Simulation summary

We ran PBEsol on RbNaZnSe2 in I-4m2 and found that its bulk modulus is 24 GPa.